At the RPBE on rescaled rev-vdW-DF2 geometries level, N diffusion away from the bulk at the Si-terminated IrSi(011) surface (axes b < a < c, 1.3 N atoms/nm², from its most stable site 2.15 to 4.3 Å deep to that up to 2.15 Å deep) (remark: not checked against measurements; a whole plane shifted sideways, so it may depend on the slab's size) shows an energy barrier for the entire pathway, neglecting zero-point vibrational energy of 1.27 eV.
At the HISS level, cadmium on the silicon site (Cd_Si) in zinc-blende SiGe [F-43m] (an ordered alloy, net spin 2 μB at charge 0 and 1 μB at charge -1) (remark: the spin is unsure) shows a ΔQ (0/-1) of 1.96 amu^½ Å and a largest single-atom relaxation between charge states 0 and -1 of 0.08 angstrom.
At the HSE06 on r2SCAN geometries level, an O atom (bonded to 1 Ga and 3 Zn at 1.88 to 2.11 Å) in a-InGaZnO (In:Ga:Zn = 2:3:1) (defect-free, quenched sample 1) (remark: such values missed their lab check; a learned potential made the glass) shows a ¹⁷O C_Q of -2.26 MHz.
At the PBE0-D3(BJ)//ωB97X-D3(BJ) level, the gas-phase dissociative electron attachment e⁻ + Cu(NMe2)2 → Cu(NMe2) + NMe2⁻ (remark: not checked against measurements) shows a reaction threshold energy from thermochemistry at 0 K of 2.26 eV.
At the HSE06 on r2SCAN geometries level, rhombohedral InGaZnO4 (R3m) with Be substituting for 25% of the Zn (3.1×10²¹ dopants per cm³) (crystal with Ga and Zn in separate layers, periodic array of neutral dopants, at the undoped r2SCAN lattice, no spin-orbit coupling) (remark: not checked against measurements) shows a VBM shift upon doping, with host-core alignment of -0.086 eV, a band-unfolding weight of the VBM state of 68 %, an atom-projected weight of Be at the valence band edge E_V of 0.3 %, a change in CBM energy due to doping, with the host atom cores as reference of 0.045 eV, an unfolded spectral weight of the conduction band minimum of 99 % and a CBM weight on Be of 1.4 %.
At the DFT (LDA) level, wurtzite GaN alloyed with In at 41.7% of the cation sites (stress-free, one quasi-random Ga28In20N48 cell, uniform polarization reversal through the layered hexagonal structure) (remark: the same calculation in r2SCAN+rVV10 missed its lab check; real films switch at far lower fields) shows a forward-switching intrinsic E_c, from the steepest gradient of the energy–polarization path of 36.2 MV/cm and an intrinsic coercive field from the maximum slope of the switching path, backward of 36.4 MV/cm.
At the r2SCAN+rVV10 level, Pca2_1 ZrO2:(Gd,Sc) with 6.25% Gd and 6.25% Sc on the cation sublattice and 3.12% charge-compensating V_O on the O sublattice (stress-free, one quasi-random Zr28Gd2Sc2O62 cell) (remark: a more distorted form of the stress-free polar phase is lower) shows an average clamped static dielectric constant of 26.4, a static k value along the long a-axis at fixed strain of 21.5, an ε_22(0), electronic plus ionic, at fixed strain of 25.7 and a κ along the polar axis c (static, fixed strain) of 31.9.
At the rev-vdW-DF2//r2SCAN+rVV10 level, the reaction MoO2Cl2 → MoO2Cl* + Cl* at a full inhibitor layer of 3-hexyne (bound by hexyne → C6H9* + ½ H2; 3.4 per nm²), less one molecule per cell, on bare Co(0001) (1.47 nm² cell) (remark: not checked against measurements; the reference layer relaxed to a lower form) shows a reaction energy to the adsorbed products, relative to the separated reactants of -2.37 eV.